α-cristobalite SiO₂(101) surface with 4.9 single silanol groups per nm², band of the Si-O stretch of O bonded to Hf and Si (mixed with the Hf-O stretch of O bonded to Hf and Si; one mode per cell) at the reacting site before the step Hf-O-H* + ZnEt2 → Hf-O-ZnEt* + C2H6 (earlier: HfCl4 binds at O-H and loses Cl as HCl, then H2O replaces the grafted group's Cl with OH, releasing HCl (three times)), 1.6 nm² supercell by rev-vdW-DF2 (remark: such values missed their lab check in r2SCAN+rVV10) => harm. freq. 1020 cm⁻¹